Computed values

amorphous oxide with a metal composition of In:Ga:Zn = 10:1:1, Zn atom (bonded to 4 O; 3.64 Å from the defect) at interstitial H (charge -1; as H on metal; nearest metals In at 1.9 Å, In at 2.0 Å, Zn at 2.5 Å, In at 3.0 Å and In at 3.6 Å) by LAK on r2SCAN geometries (remark: such values missed their lab check; a learned potential made the glass; usually not the lowest form at this charge) → quadrupole coupling C_Q of ⁶⁷Zn 22.0 MHz
zinc-blende aluminum monophosphide, Ni interstitial defect (Ni_i), charge-neutral by r2SCAN + T-matrix (remark: not checked against measurements; rough, as an atom is too loosely held to be harmonic) → lowest resonant phonon-scattering frequency (sharp or broad, from the scattering phase shifts) 1.4 THz
clean (001)-oriented C54 TiSi2 surface, surface Si atom (bonded to 2 Si and 4 Ti, and to C of the adsorbate; 0.2 Å above the adsorbate-free surface's top heavy atom) beside intact adsorbed CH3, adsorbed at an areal density of 0.64/nm² by PBEsol ΔSCF on r2SCAN+rVV10 geometries (remark: its lab check passed, but had no case like this; the thin slab distorts; the surface is metastable, as it has a lower form) → core-level Si 2p3/2 binding energy (from the Fermi level, calibrated to one measured line) 99.56 eV, core-level Si 2p3/2 binding-energy shift (relative to the substrate's own line) 0.40 eV
oxygen vacancy near the interface of silicon (110) with SiO2, site in the amorphous SiO2 film, 3.4 Å off interface 2, CN = 2 (Si) by HSE06 hybrid DFT (remark: one site in one model; the carrier is trapped on other atoms nearby; its rebonding leaves an atom further out short of a bond; this method missed its lab check) → isotropic Si-29 hyperfine coupling of the atom with the most spin (charge state +1) -246.6 MHz
Co_3 on α-cristobalite SiO2(101) with 4.9 Cl/nm², without surface reaction by r2SCAN+rVV10 (remark: this method missed its lab check; may include a change of the surface itself; rests on an intact structure that is metastable against reacting with the surface; the flat form may be barely stable, or a saddle) → energy of the heaped or upright form less the flat-lying form -0.24 eV
4H-SiC(0001) with each top-layer Si atom saturated by one H, recoil ejection of H from the surface, outermost H coordinated to 1 Si of the surface, one run after a 4.075 eV kick straight out along the normal, lateral cell area 0.98 nm², 0 K by r2SCAN molecular dynamics → greatest force pulling the H back 3.09 eV/Å, rise of the H at the greatest force 0.53 Å, angle of its flight from the normal (as the H comes clear) 0 degrees, kinetic energy of its lateral motion (as the H comes clear) 0.00 eV, kinetic energy of the slab (as the H comes clear) 0.02 eV, largest displacement in the slab (as the H comes clear) 0.05 Å
gas-phase dissociative ionization e⁻ + SbCl3(NHMe2) → SbCl2(NHMe2) + Cl⁺ + 2 e⁻ by CCSD(T)//ωB97X-D3(BJ) (remark: not checked against measurements) → thermochemical threshold energy at 0 K 16.41 eV
third intermediate in the aqueous cleavage of the B-N bond of B(NH2)2-NHB(NH2)2 (a cluster model of boron nitride) by water (helped by H3PO4), 3 further explicit waters, etchant at 1 mol/L, associative path; at this point: adduct by B3LYP-D4/C-PCM → B-N distance (bond to the leaving group) 1.591 Å, B-O distance (new bond) 1.423 Å, angle between the new bond and the bond to the leaving group 113 degrees
pristine palladium (111) substrate, C atom (in CO; bonded to O, and to 3 Pd of the surface) of reacted Mo(CO)6 (split into C5MoO5 (on Pd) and CO (on Pd)), adsorbed at an areal density of 0.95/nm² by RPBE ΔSCF on r2SCAN+rVV10 geometries (remark: not checked against measurements; other products may be lower) → core-level C 1s binding-energy shift (relative to C bonded to O and Mo in gaseous hexacarbonylmolybdenum, after adding the adsorbate-free surface's work function) -2.43 eV
an extra Ag atom in organosilicate glass (SiCOH) with two methyl groups to three Si, charge +1, mean over cells by r2SCAN+rVV10 on r2SCAN geometries (remark: not checked against measurements; the glass is a bond-switching model) → barrier to migrate 10 Å from its lowest site 0.75 eV
the reaction Al(CH3)2Cl* → Al(CH3)2* + Cl* on Al-terminated Al3Ti(110) precovered with 8.6 Br per nm², 1.4 nm² cell by rev-vdW-DF2 (remark: this method missed its lab check on clean surfaces' barriers; the surface itself rearranges; the layer rearranges into a lower form than its reference; the layer has a lower arrangement that the search missed; counts from the reactant's rearranged layer; the top may be too high, as its layer is in a higher form than the reactant's; may include a further rebuilding of the surface) → activation barrier from the adsorbed reactant 1.38 eV
beta-Ga2O3 (space group C2/m), N on O's site next to a vacancy of O, on the O site with 3 Ga neighbours at a mean 1.91 Å and the O site with 4 Ga neighbours at a mean 2.01 Å, net spin 0 μB at charge +1 and 1 μB at charge 0, in a metastable form at charge +1 by HISS (remark: one charge is never the lowest (negative U); one vibration describes it poorly; the host also self-traps holes; such barriers missed their lab check, and real ones can be far lower) → classical capture barrier from the configuration-coordinate curves (hole capture at charge 0) 1.36 eV